First-principles data

* Pd$_{5}$Au$_{2}$Ag [Pbam], neutral silver on the gold site (AgAu), 32-atom cell, from the pure elements: DFT-LDA (remark: doubtful: it includes the strain energy of another functional's geometry) defect formation energy 0.2 eV
* tetragonal Al2Mn2YC [P4/mmm], neutral V_{Al} center, 24-atom host supercell, chemical potentials taken from the elemental phases: AM05 (remark: doubtful: it includes the strain energy of another functional's geometry) defect formation energy 2.5 eV
* Li$_{10}$Ga$_{2}$SeS$_{7}$ [Cm], close pair: DFT-LDA (remark: doubtful: it includes the strain energy of another functional's geometry) pairwise interaction energy ΔE$_{int}$ (positive = repulsive) -0.015 eV
* monoclinic RuScSr2O6 [C2/m], neutral V_{O} center (5-fold site), 30-site supercell: r2SCAN+D3(BJ) (remark: not the ground state) theoretical largest spacing between adjacent energy levels near the Fermi level 0.650 eV, theoretical HOMO-LUMO gap 0.000 eV
* TiCr$_{3}$CuTe$_{8}$ [R3m]: AM05 (remark: doubtful: it includes the strain energy of another functional's geometry) E$_{f}$ -0.2 eV/atom
* Sn$_{2}$SiGe$_{2}$ [Cm]: PET-MAD-S 1.6 (machine-learned potential) B$_{0}$ 54 GPa
* Fe$_{5}$CoPd$_{4}$ [Pmmm]: EAM (force field) B$_{0}$ 168 GPa
* SrB$_{2}$C$_{2}$ [I4/mcm]: PET-OMAD-S (machine-learned potential) softest optical mode frequency at q = 0 (negative if unstable) 146.0 cm^-1